| Formula | Case | Theory | Cl-Cl distance at the transition state (a bond that the reaction breaks) [Å] | Lower bound on the transition state's imaginary frequency [cm-1] |
|---|---|---|---|---|
| Si(100)(2×1)-H, one H atop each dimer atom | etch step Cl2(g) → Cl (on a further Si and a further Si) + Cl (on a further Si), with the surface's Si-Si parted (the first reaction of Cl2 near the Si-Si back bond of (*Si)SiCl3; once the site has reacted with 2 HCl), 1.18 nm² surface cell | r²SCAN+rVV10 | 2.29 | 94 |